SnCuSb₂ (I4̄2d, tetragonal) by LAK → density of states within about 0.2 eV of the Fermi level 0.514 states/eV per atom